1. W grown on W(110) by thermal Cp2WH2/O3 ALD, doses: 10 Pa for 2 s then 100 Pa for 10 s, with 5 s purges: a mean-field microkinetic model on RPBE//rev-vdW-DF2 (worse than guessing on published processes) (remark: this model missed its lab check; the growth of metal is probably false, as such processes give oxides; the precursor already loosens a ligand as it lands; the model has no sink for the precursor's carbon, so any that stays limits growth; saturation is unsure, as dense layers rebuild the surface; self-limited growth, with solid W17O47 favoured) net GPC (W, 200 °C) 1.5 atoms/nm², net GPC (W, 300 °C) 1.5 atoms/nm²